Calculated properties

Mn2CoNi (P4/mmm) by DFT (PBEsol) → lowest optical phonon at the zone centre (negative if imaginary) 198.7 cm⁻¹
B4N3P (P3m1), (11-20)-oriented surface, 5.4 Å thick film by DFT-LDA → theoretical smallest direct gap 1.028 eV
ordered NaBiS1.5Te0.5 (Cm) by DFT-LDA → hole mass (harmonic mean over directions) 0.660 m_e
Hf4WC5 (R-3m), neutral vacancy on the hafnium sublattice (site 2 of 2), 30-atom supercell, referenced to the pure elements by DFT (PBEsol) → formation energy 9.52 eV
CsI (caesium iodide), film with its surfaces parallel to the (001) planes, roughly 12 Å in thickness, outermost Cs sites occupied by Ag by DFT (r2SCAN) → electron affinity 5.41 eV
BiSbSeTe2, 2D sheet by DFT (PBEsol) → ionization energy 5.23 eV
B2NP (R3m), (11-20)-oriented surface, 7.3 Å thick film by DFT-LDA → electron affinity 5.11 eV
Li2AuGa (F-43m), aluminum at the gallium position, 1/8 substitution by DFT (PBEsol) → substitution energy 0.02 eV
Ag (elemental silver), film with its surfaces parallel to the (001) planes, roughly 10 Å in thickness, outermost Ag sites occupied by Ti by DFT (PBEsol) → density of states within about 0.2 eV of the Fermi level 1.282 states/eV per atom, spin polarisation near the Fermi level 2.35 %, largest spin moment on one atom 0.774 μB
Ag4BrCl3 (Pm-3m) by DFT (PBEsol) → highest zone-centre vibration of the computed cell 173.0 cm⁻¹, energy of mixing from AgCl and AgBr in the Fm-3m structure 4.581 meV/atom
Zn2SnSiO6 (R3) by DFT (r2SCAN) → formation energy -2.04 eV per atom
TiRu2Al (P4/mmm), (110) surface, 6.4 Å film by DFT (r2SCAN) → work function 4.63 eV